Relaxed structures from a DFT study of these cases:
- W on Ga's site with added H near the interface of amorphous HfO2 on amorphous InGaZnO4
- W on Ga's site near the interface of amorphous HfO2 on amorphous InGaZnO4

They can include metastable forms and reference structures, such as a clean host or a free molecule. Learned potentials proposed many of the starting structures, and made any amorphous part.

A periodic cell (Ga19HHf40In20O160WZn20, charge +4), relaxed in HSE06:
261
Lattice="11 0 0 0 11 0 0 0 26.3517" pbc="T T T"
O 7.962 1.08 0.056
O 6.058 8.435 0.136
In 1.717 9.313 0.283
O 4.412 5.737 0.436
O 5.203 0.153 0.529
Ga 0.793 4.348 0.714
O 3.429 8.269 0.691
O 10.294 5.577 0.816
In 9.627 2.079 0.955
Zn 5.201 2.096 1.073
O 0.158 7.934 1.196
O 7.669 9.794 1.513
Zn 6.933 7.476 1.605
O 7.138 5.414 1.707
In 4.834 9.595 1.815
In 1.869 1.033 1.924
In 9.688 9.519 1.924
O 0.752 10.258 1.897
Zn 7.258 0.622 2.016
O 0.706 2.827 1.973
O 1.775 5.383 1.98
O 3.6 2.179 2.237
Ga 8.972 5.502 2.168
In 3.615 6.58 2.167
O 6.593 2.428 2.421
O 8.69 7.417 2.42
O 9.199 3.67 2.628
Ga 0.651 6.795 2.572
O 9.272 0.824 2.656
O 5.29 7.772 2.78
O 3.212 10.458 2.83
Zn 2.875 3.803 2.899
Zn 6.135 4.228 2.97
O 2.037 7.778 3.241
O 5.825 10.885 3.379
O 4.421 4.899 3.496
O 10.403 5.929 3.65
Ga 1.669 9.618 3.578
Zn 4.219 0.978 3.72
Zn 8.115 2.487 3.843
In 0.042 3.855 3.76
O 10.3 9.264 3.969
O 1.232 0.62 4.087
In 10.195 0.381 4.555
O 1.904 4.029 4.591
In 9.053 7.598 4.571
In 5.764 7.381 4.726
Ga 6.829 10.479 4.818
O 7.4 6.113 4.902
O 6.739 3.346 5.014
O 7.288 8.764 4.978
O 8.155 0.766 5.182
O 10.198 2.655 5.179
O 3.873 6.701 5.269
O 3.726 1.823 5.419
O 2.154 9.47 5.415
In 3.556 4.667 5.601
Zn 5.465 2.187 6.042
In 2.015 0.648 6.062
Ga 7.12 4.76 6.103
Ga 3.01 8.034 6.139
O 5.923 0.149 6.305
O 10.982 10.745 6.429
O 9.884 7.526 6.5
O 4.765 8.531 6.749
Zn 0.368 8.811 6.703
Ga 10.693 3.122 6.884
Ga 7.773 1.067 7.015
O 5.467 5.025 6.959
O 1.796 7.513 7.369
Ga 4.79 10.241 7.42
O 1.038 1.961 7.526
O 0.051 4.81 7.519
O 8.361 4.877 7.454
Ga 9.721 6.123 7.621
Zn 5.508 6.966 7.633
O 9.26 2.198 7.701
O 6.541 2.301 7.682
O 3.043 4.401 7.66
O 3.061 10.735 7.756
O 8.425 10.633 7.934
Zn 1.691 5.76 8.147
In 10.391 0.426 8.301
O 7.157 7.301 8.56
Zn 2.297 2.793 8.713
Ga 4.736 4.423 8.726
O 0.512 9.576 8.799
In 8.008 3.405 8.955
In 7.437 9.24 9.038
O 5.646 10.414 9.034
O 4.59 6.29 9.225
Ga 2.271 10.017 9.304
Zn 5.602 1.435 9.439
O 4.148 2.759 9.412
O 10.111 6.765 9.401
O 6.343 4.492 9.893
Ga 10.551 8.519 9.953
O 2.026 5.913 10.141
O 3.498 8.844 10.105
O 10.077 0.953 10.239
O 7.271 1.931 10.262
In 6.461 6.54 10.448
Ga 3.416 7.025 10.444
O 2.221 0.325 10.531
O 8.972 9.297 10.469
O 1.512 2.912 10.571
O 8.995 4 10.762
Ga 9.645 5.716 10.89
Ga 4.941 9.928 10.892
O 6.338 8.682 10.973
Zn 0.666 1.138 11.224
In 8.422 0.627 11.339
O 5.008 0.71 11.272
O 0.874 8.439 11.253
Ga 1.693 4.556 11.36
In 3.371 1.925 11.481
Zn 6.985 3.381 11.641
O 8.22 6.597 11.648
O 4.598 6.675 11.932
O 0.033 5.162 11.97
O 3.35 4.031 12.087
H 3.312 9.03 12.314
In 8.124 8.669 12.425
In 9.866 3.256 12.671
O 4.087 9.47 12.675
O 10.098 9.511 12.848
O 7.4 10.617 12.817
O 8.063 2.131 12.869
Ga 4.53 5.092 12.921
O 10.834 1.434 12.958
O 6.272 4.447 13.11
W 0.61 8.322 13.061
O 1.74 6.857 13.227
O 2.619 1.194 13.33
Zn 5.233 7.991 13.402
O 0.99 3.742 13.736
O 10.297 7.252 13.679
Zn 7.789 5.955 13.844
O 7.035 7.701 13.866
O 9.316 4.714 14.016
Zn 10.122 10.954 14.022
Zn 3.253 10.525 14.145
Hf 0.41 5.58 14.241
O 1.517 9.312 14.245
Hf 7.07 0.942 14.412
Hf 1.295 1.981 14.596
O 5.285 2.017 14.708
O 4.469 5.322 14.757
O 4.477 8.254 15.197
O 8.633 0.019 15.283
Hf 5.965 3.86 15.299
O 0.428 0.261 15.554
O 10.385 2.529 15.569
O 7.679 2.648 15.573
O 5.891 10.765 15.693
O 1.831 5.844 15.755
O 7.312 5.297 15.866
O 10.3 5.883 15.946
O 2.524 2.546 16.05
O 3.127 10.826 16.036
Hf 9.194 4.137 16.09
Hf 3.71 6.683 16.095
Hf 4.482 1.311 16.551
Hf 9.71 0.971 16.65
Hf 5.864 8.971 16.658
Hf 1.357 9.822 16.83
O 7.616 8.154 16.941
O 5.01 3.456 16.959
O 10.879 8.255 17.113
O 2.514 7.993 17.218
Hf 0.632 6.356 17.392
O 5.216 6.975 17.357
O 0.168 4.134 17.461
Hf 2.023 3.371 17.808
O 8.658 4.64 17.915
Hf 7.17 6.064 17.899
O 10.621 10.628 17.86
O 5.842 1.206 18.056
Hf 9.164 8.806 18.172
O 9.386 2.01 18.297
O 3.504 2.061 18.414
O 2.296 10.331 18.45
O 2.285 5.317 18.451
O 5.207 9.53 18.469
O 8.145 10.542 18.48
O 1.07 2.126 19.001
O 6.127 4.905 19.019
Hf 5.366 3.058 19.104
Hf 3.44 8.528 19.119
O 8.333 7.178 19.155
Hf 10.134 3.751 19.253
O 10.754 6.036 19.258
Hf 9.777 0.448 19.726
O 1.523 7.962 19.722
Hf 6.41 0.19 19.803
Hf 2.635 0.815 19.856
O 9.978 9.143 20.006
O 6.953 2.351 20.17
O 3.845 6.9 20.244
O 8.781 4.673 20.438
Hf 1.616 5.976 20.366
O 4.675 1.192 20.469
O 0.635 0.167 20.711
O 0.64 4.152 20.722
O 3.247 9.858 20.662
O 9.831 2.239 20.766
O 4.396 3.813 20.764
O 8.184 0.123 20.949
Hf 9.349 6.541 20.898
Hf 0.685 9.158 21.198
O 6.048 9.833 21.45
O 2.405 2.02 21.509
Hf 7.653 3.526 21.689
O 0.189 7.034 21.74
Hf 4.562 5.643 21.765
O 8.054 7.767 21.846
Hf 0.503 2.377 21.891
O 6.536 5.231 22.088
O 2.473 5.816 22.162
Hf 4.255 2.332 22.366
Hf 4.234 9.346 22.428
Hf 7.968 9.701 22.399
O 2.146 8.686 22.623
O 10.137 9.507 22.634
O 8.936 5.509 22.786
O 4.127 0.276 22.941
O 6.273 2.466 22.896
O 5.029 7.409 22.936
O 8.831 2.84 23.212
O 4.174 4.25 23.253
O 0.613 0.858 23.474
Hf 7.271 6.683 23.489
Hf 1.539 6.97 23.515
O 0.48 3.447 23.566
O 8.547 0.071 24.015
O 7.207 8.734 24.076
O 3.303 2.14 24.379
Hf 9.693 4.419 24.351
Hf 10.441 10.441 24.428
Hf 7.437 1.964 24.537
O 6.166 0.342 24.629
O 0.097 6.029 24.603
O 4.031 9.315 24.576
O 2.976 6.371 24.744
O 5.889 5.9 24.83
O 0.643 8.639 24.939
Hf 4.172 0.309 24.998
Hf 1.22 2.068 25.018
O 8.523 6.392 25.147
Hf 3.942 4.355 25.23
Hf 4.606 7.443 25.347
O 8.142 3.679 25.468
O 5.486 3.152 25.839
Hf 7.317 10.014 25.78
O 10.683 3.292 25.925
Hf 10.154 7.279 25.863
O 9.313 9.238 25.887
O 10.862 0.765 25.966
O 2.204 3.725 26.039
O 2.404 0.37 26.174
Zn 6.748 4.791 26.249

A periodic cell (Ga19HHf40In20O160WZn20, charge +3, net moment 1 μB), relaxed in HSE06:
261
Lattice="11 0 0 0 11 0 0 0 26.3517" pbc="T T T"
O 7.966 1.094 0.063
O 6.086 8.443 0.114
In 1.731 9.327 0.287
O 4.407 5.782 0.443
O 5.209 0.143 0.537
Ga 0.825 4.337 0.744
O 3.463 8.311 0.692
O 10.35 5.593 0.85
In 9.635 2.087 0.978
Zn 5.224 2.084 1.063
O 0.196 7.963 1.139
O 7.686 9.802 1.502
O 7.207 5.429 1.633
Zn 6.986 7.492 1.585
In 4.87 9.589 1.849
In 9.712 9.533 1.898
O 0.758 10.288 1.892
Zn 7.278 0.612 2.046
In 1.9 1.039 1.951
O 0.734 2.831 2.012
O 1.838 5.378 1.982
Ga 9.005 5.498 2.221
In 3.638 6.63 2.208
O 3.636 2.171 2.25
O 8.782 7.446 2.319
O 6.6 2.42 2.45
Ga 0.662 6.779 2.49
O 9.27 0.832 2.675
O 9.23 3.66 2.681
Zn 6.201 4.257 2.84
O 5.371 7.754 2.774
Zn 2.939 3.81 2.906
O 3.228 10.445 2.861
O 2.006 7.827 3.133
O 5.879 10.845 3.415
O 4.525 4.91 3.464
O 10.469 5.923 3.627
Ga 1.657 9.614 3.589
Zn 4.271 0.946 3.725
In 0.104 3.853 3.828
Zn 8.109 2.47 3.875
O 10.305 9.275 3.956
O 1.228 0.593 4.109
O 7.67 5.968 4.531
In 9.104 7.589 4.511
In 10.186 0.368 4.58
O 2.005 4.042 4.605
In 5.815 7.175 4.722
Ga 6.849 10.375 4.871
O 3.717 6.845 4.97
O 7.283 8.642 5.01
O 6.791 3.275 5.134
O 8.165 0.696 5.229
O 10.247 2.599 5.22
O 3.752 1.701 5.417
In 3.69 4.836 5.523
O 2.043 9.399 5.464
Ga 7.269 4.838 5.928
In 2.012 0.639 6.066
Zn 5.428 2.186 6.084
Ga 3.014 8.001 6.156
O 5.986 0.102 6.362
O 5.679 5.686 6.353
O 9.95 7.454 6.442
O 10.956 10.732 6.468
Zn 0.389 8.769 6.637
O 4.721 8.529 6.776
Ga 10.668 2.981 6.96
Ga 7.729 1.001 7.065
O 0.126 4.696 7.372
O 1.836 7.349 7.394
O 3.393 4.392 7.543
O 8.332 4.919 7.453
Ga 9.836 6.019 7.519
Ga 4.836 10.206 7.464
O 1.007 1.857 7.661
O 6.473 2.255 7.747
Zn 5.625 7.073 7.731
O 3.113 10.804 7.699
O 9.205 2.157 7.827
Zn 1.82 5.502 7.971
O 8.401 10.554 7.978
In 10.347 0.311 8.363
O 7.141 7.525 8.825
O 0.615 9.439 8.761
In 7.816 3.457 8.956
O 5.569 10.527 9.137
Zn 2.13 2.16 9.167
Ga 4.275 4.519 9.218
O 4.562 6.424 9.232
Ga 2.331 10.001 9.177
O 10.299 6.499 9.302
Zn 5.479 1.496 9.423
In 7.509 9.409 9.443
O 3.963 2.69 9.708
Ga 0.083 8.072 9.867
O 3.583 8.862 9.882
O 6.142 4.523 9.997
O 2.459 5.341 10.016
O 2.216 0.4 10.327
O 10.022 0.409 10.395
O 7.067 2.036 10.361
Ga 3.237 7.072 10.457
In 6.346 6.609 10.55
O 9.568 8.88 10.62
O 8.987 3.898 10.715
H 9.837 9.855 10.663
Ga 9.646 5.605 10.806
O 1.365 2.69 10.932
Ga 4.776 9.92 10.863
O 1.472 7.781 11.039
O 6.147 8.755 11.322
In 8.119 0.578 11.356
Zn 0.637 0.698 11.464
Ga 1.702 4.396 11.463
O 8.24 6.51 11.54
O 4.949 0.519 11.699
Zn 6.763 3.425 11.735
In 3.361 1.848 11.759
O 0.073 5.186 11.9
O 4.552 6.689 11.893
O 3.326 3.953 12.313
In 9.819 3.232 12.615
O 3.129 9.223 12.566
O 0.451 9.885 12.64
In 8.798 8.261 12.67
O 7.853 2.06 12.908
O 8.426 10.266 12.925
O 10.7 1.452 13.014
Ga 4.348 5.252 13.032
W 1.529 8.477 12.979
O 6.115 4.514 13.221
Zn 5.569 8.176 13.172
O 2.138 6.66 13.336
O 10.699 7.539 13.283
O 2.537 1.02 13.475
O 0.867 3.786 13.798
O 9.248 4.716 13.931
Zn 7.604 5.79 13.869
O 7.26 7.627 13.869
Zn 9.997 10.821 13.909
Hf 0.366 5.732 14.116
Zn 3.5 10.411 14.253
Hf 7.005 1.246 14.619
Hf 1.139 1.958 14.588
O 5.158 2.231 14.81
O 4.6 8.646 14.787
O 1.783 8.726 14.829
O 4.39 5.601 14.855
O 8.441 0.124 15.416
O 0.284 0.147 15.459
Hf 5.708 4.083 15.467
O 10.271 2.499 15.587
Hf 3.286 7.221 15.612
O 5.726 10.941 15.648
O 7.533 2.846 15.66
O 1.724 5.887 15.728
O 10.223 5.985 15.807
O 7.22 5.384 15.922
O 2.386 2.462 16.049
Hf 9.226 4.197 16.042
O 3.074 10.786 16.117
Hf 4.319 1.371 16.573
Hf 9.655 0.943 16.7
Hf 5.778 9.133 16.658
Hf 1.252 9.806 16.822
O 4.658 3.57 17.037
O 7.439 8.154 17.057
O 10.67 8.269 17.133
O 4.61 7.559 17.17
O 2.193 7.943 17.258
O 0.135 4.2 17.36
Hf 0.557 6.404 17.357
Hf 2.027 3.443 17.773
O 8.719 4.722 17.881
Hf 7.283 6.09 17.908
O 10.627 10.675 17.902
O 5.788 1.346 18.02
Hf 9.082 8.857 18.234
O 9.368 2.055 18.315
O 3.401 2.029 18.44
O 8.124 10.642 18.437
O 2.182 5.33 18.511
O 5.233 9.718 18.523
O 2.254 10.307 18.453
O 6.031 4.997 18.826
O 0.996 2.336 19.038
Hf 3.445 8.49 18.98
Hf 5.291 3.123 19.101
Hf 10.191 3.774 19.243
O 8.349 7.215 19.219
O 10.731 6.05 19.267
Hf 6.352 0.236 19.766
Hf 9.746 0.502 19.753
O 1.538 7.986 19.758
Hf 2.623 0.777 19.881
O 9.947 9.244 20.016
O 6.905 2.453 20.148
O 3.888 6.947 20.212
O 8.745 4.675 20.381
Hf 1.588 6.009 20.368
O 4.658 1.231 20.47
O 3.264 9.864 20.623
O 0.637 0.225 20.702
O 9.812 2.278 20.79
O 4.366 3.869 20.757
O 0.549 4.238 20.841
O 8.133 0.175 20.936
Hf 9.36 6.505 20.928
Hf 0.695 9.195 21.183
O 6.049 9.851 21.433
O 2.402 2.054 21.504
Hf 7.673 3.543 21.687
Hf 4.547 5.698 21.764
O 0.169 7.088 21.754
Hf 0.503 2.415 21.9
O 8.082 7.772 21.856
O 6.529 5.257 22.052
O 2.478 5.884 22.158
Hf 4.25 2.365 22.373
Hf 4.236 9.37 22.38
Hf 7.968 9.72 22.377
O 2.132 8.74 22.618
O 10.133 9.555 22.618
O 8.917 5.47 22.773
O 4.131 0.294 22.926
O 6.279 2.495 22.9
O 5.043 7.437 22.915
O 8.856 2.831 23.215
O 4.165 4.28 23.257
O 0.62 0.876 23.48
Hf 7.258 6.699 23.475
Hf 1.533 7.025 23.521
O 0.497 3.456 23.599
O 8.542 0.085 24.009
O 7.211 8.755 24.055
O 3.311 2.143 24.372
Hf 9.713 4.41 24.352
Hf 10.445 10.455 24.42
Hf 7.458 1.963 24.527
O 6.163 0.364 24.634
O 0.082 6.054 24.582
O 4.027 9.327 24.557
O 2.968 6.411 24.745
O 5.872 5.916 24.81
O 0.643 8.659 24.927
Hf 4.173 0.309 24.988
Hf 1.233 2.069 25.034
O 8.514 6.384 25.135
Hf 3.952 4.393 25.242
Hf 4.603 7.473 25.36
O 8.164 3.67 25.463
Hf 7.319 10.028 25.774
O 5.485 3.192 25.864
Hf 10.144 7.284 25.86
O 9.31 9.243 25.866
O 10.858 0.772 25.967
O 10.696 3.3 25.955
O 2.224 3.725 26.048
O 2.413 0.389 26.179
Zn 6.788 4.825 26.191

A periodic cell (Ga19HHf40In20O160WZn20, charge +2), relaxed in HSE06:
261
Lattice="11 0 0 0 11 0 0 0 26.3517" pbc="T T T"
O 7.958 1.088 0.061
O 6.082 8.427 0.114
In 1.732 9.308 0.285
O 4.4 5.772 0.447
O 5.199 0.135 0.53
Ga 0.82 4.328 0.742
O 3.465 8.298 0.693
O 10.339 5.579 0.853
In 9.634 2.078 0.976
Zn 5.224 2.078 1.07
O 0.197 7.951 1.134
O 7.668 9.796 1.501
Zn 6.983 7.487 1.597
O 7.199 5.418 1.656
In 4.867 9.585 1.848
In 1.893 1.03 1.946
In 9.705 9.543 1.891
O 0.76 10.276 1.88
Zn 7.283 0.612 2.047
O 0.727 2.825 2.008
O 1.833 5.368 1.978
O 3.629 2.163 2.243
Ga 9 5.496 2.232
In 3.641 6.62 2.225
O 8.786 7.449 2.308
O 6.609 2.42 2.441
Ga 0.66 6.77 2.485
O 9.294 0.788 2.64
O 9.226 3.65 2.69
O 5.372 7.756 2.781
Zn 2.935 3.796 2.916
Zn 6.206 4.253 2.904
O 3.22 10.436 2.858
O 2 7.821 3.123
O 5.868 10.853 3.401
O 4.506 4.902 3.464
O 10.462 5.92 3.624
Ga 1.64 9.608 3.584
Zn 4.253 0.936 3.726
In 0.104 3.853 3.83
Zn 8.093 2.49 3.886
O 10.315 9.285 3.947
O 1.221 0.607 4.09
O 7.668 6.012 4.537
In 9.113 7.608 4.513
In 10.183 0.379 4.579
O 1.999 4.055 4.607
In 5.814 7.238 4.752
O 3.713 6.862 4.945
Ga 6.85 10.416 4.861
O 7.303 8.69 4.986
O 6.745 3.358 5.086
O 8.148 0.775 5.17
O 10.254 2.61 5.228
O 3.739 1.721 5.401
O 2.028 9.402 5.446
In 3.684 4.865 5.527
Ga 7.26 4.889 5.938
In 1.994 0.665 6.056
Zn 5.415 2.222 6.067
Ga 3.01 8.014 6.138
O 5.971 0.149 6.33
O 5.681 5.749 6.365
O 9.963 7.472 6.437
O 10.969 10.76 6.463
O 4.733 8.558 6.717
Zn 0.396 8.789 6.662
Ga 7.749 1.057 7.034
Ga 10.677 3.007 6.97
O 0.134 4.724 7.378
O 8.335 4.958 7.449
O 1.847 7.358 7.381
Ga 4.82 10.237 7.421
O 3.404 4.419 7.54
Ga 9.848 6.05 7.534
O 1.021 1.888 7.65
O 6.49 2.307 7.701
O 3.084 10.791 7.655
O 9.207 2.194 7.825
Zn 5.635 7.138 7.754
O 8.422 10.555 7.816
Zn 1.829 5.521 8.002
In 10.325 0.318 8.365
O 7.128 7.638 8.845
O 0.625 9.438 8.764
In 7.817 3.505 8.964
Zn 2.147 2.198 9.15
O 5.493 10.571 9.098
Ga 4.288 4.562 9.226
O 4.55 6.471 9.224
Ga 2.341 10.022 9.169
O 10.306 6.537 9.313
Zn 5.495 1.526 9.377
In 7.535 9.545 9.437
O 3.982 2.719 9.683
Ga 0.116 8.089 9.908
O 3.567 8.878 9.902
O 6.147 4.598 9.985
O 2.465 5.346 10.031
O 2.244 0.427 10.312
O 7.044 2.113 10.344
O 10.041 0.445 10.39
Ga 3.245 7.082 10.484
In 6.35 6.684 10.559
O 9.039 3.937 10.679
H 9.893 9.863 10.737
Ga 9.662 5.649 10.832
O 9.677 8.88 10.753
Ga 4.798 9.931 10.849
O 1.38 2.704 10.914
O 1.495 7.78 11.089
In 8.001 0.469 11.283
Zn 0.64 0.764 11.42
O 6.061 8.718 11.412
Ga 1.703 4.391 11.501
O 8.243 6.531 11.58
O 4.979 0.52 11.706
In 3.391 1.84 11.731
Zn 6.687 3.408 11.725
O 0.099 5.245 11.907
O 4.527 6.659 11.902
O 3.363 3.933 12.29
In 9.718 3.181 12.568
O 3.13 9.233 12.62
In 8.78 8.323 12.713
O 0.487 9.923 12.681
O 7.844 2.022 12.858
O 10.745 1.498 13.015
Ga 4.342 5.242 13.043
W 1.528 8.489 13.009
O 8.406 10.335 13.061
O 6.126 4.508 13.211
Zn 5.545 8.168 13.213
O 10.704 7.566 13.322
O 2.159 6.673 13.4
O 2.579 1.041 13.471
O 0.975 3.828 13.745
Zn 7.635 5.794 13.797
O 9.272 4.699 13.902
O 7.259 7.623 13.902
Zn 10.066 10.844 13.882
Hf 0.368 5.732 14.103
Zn 3.503 10.419 14.265
Hf 1.191 2.015 14.545
Hf 7.063 1.152 14.583
O 5.216 2.171 14.785
O 4.59 8.611 14.829
O 4.397 5.56 14.869
O 1.777 8.724 14.87
Hf 5.763 4.033 15.414
O 8.466 0.122 15.531
O 0.34 0.179 15.459
O 10.331 2.551 15.553
O 7.583 2.813 15.589
Hf 3.275 7.178 15.618
O 5.752 10.897 15.642
O 1.714 5.848 15.755
O 10.217 5.973 15.803
O 7.241 5.356 15.91
O 2.428 2.48 16.041
Hf 9.212 4.202 16.025
O 3.103 10.777 16.137
Hf 4.361 1.359 16.56
Hf 9.743 0.992 16.669
Hf 5.758 9.1 16.665
Hf 1.249 9.789 16.813
O 4.761 3.524 17.015
O 7.425 8.13 17.059
O 10.666 8.253 17.133
O 4.602 7.514 17.193
O 2.189 7.921 17.268
O 0.121 4.189 17.381
Hf 0.546 6.391 17.359
Hf 2.011 3.426 17.765
O 8.702 4.695 17.881
Hf 7.263 6.065 17.901
O 10.588 10.647 17.894
O 5.789 1.302 18.035
Hf 9.063 8.841 18.226
O 9.349 2.027 18.313
O 3.411 2.043 18.436
O 2.185 5.303 18.521
O 5.205 9.685 18.536
O 2.234 10.289 18.454
O 8.065 10.575 18.537
O 6.027 4.987 18.859
O 0.988 2.279 19.003
Hf 3.438 8.466 18.977
Hf 5.295 3.1 19.095
Hf 10.169 3.753 19.241
O 8.343 7.187 19.207
O 10.724 6.03 19.275
Hf 6.347 0.2 19.779
Hf 9.717 0.472 19.751
O 1.53 7.959 19.763
Hf 2.61 0.771 19.861
O 9.943 9.209 20.02
O 6.901 2.431 20.152
O 3.886 6.935 20.223
O 8.741 4.661 20.39
Hf 1.577 5.981 20.368
O 4.64 1.215 20.471
O 3.233 9.85 20.63
O 0.616 0.209 20.701
O 9.8 2.257 20.783
O 4.364 3.85 20.759
O 0.551 4.197 20.822
Hf 9.351 6.498 20.923
O 8.127 0.178 20.982
Hf 0.696 9.179 21.174
O 6.039 9.825 21.439
O 2.386 2.036 21.495
Hf 7.66 3.523 21.686
Hf 4.542 5.679 21.761
O 0.161 7.065 21.759
Hf 0.486 2.382 21.896
O 8.068 7.756 21.857
O 6.523 5.239 22.06
O 2.469 5.86 22.159
Hf 4.237 2.346 22.363
Hf 4.221 9.351 22.378
Hf 7.966 9.703 22.386
O 2.122 8.719 22.625
O 10.128 9.535 22.623
O 8.913 5.462 22.777
O 4.122 0.276 22.924
O 6.266 2.479 22.901
O 5.035 7.418 22.922
O 8.844 2.816 23.215
O 4.157 4.263 23.257
O 0.616 0.856 23.479
Hf 7.251 6.682 23.479
Hf 1.522 7.004 23.518
O 0.482 3.436 23.591
O 8.538 0.068 24.02
O 7.208 8.736 24.063
O 3.3 2.127 24.366
Hf 9.702 4.399 24.351
Hf 10.441 10.437 24.422
Hf 7.446 1.952 24.528
O 6.157 0.348 24.629
O 0.076 6.037 24.591
O 4.018 9.313 24.557
O 2.962 6.396 24.746
O 5.866 5.896 24.818
O 0.634 8.643 24.929
Hf 4.165 0.296 24.985
Hf 1.226 2.058 25.029
O 8.506 6.371 25.139
Hf 3.949 4.382 25.241
Hf 4.598 7.458 25.363
O 8.15 3.664 25.46
Hf 7.311 10.016 25.777
O 5.479 3.177 25.862
Hf 10.135 7.271 25.868
O 9.306 9.235 25.877
O 10.852 0.764 25.962
O 10.689 3.292 25.952
O 2.217 3.715 26.04
O 2.405 0.376 26.172
Zn 6.776 4.81 26.215
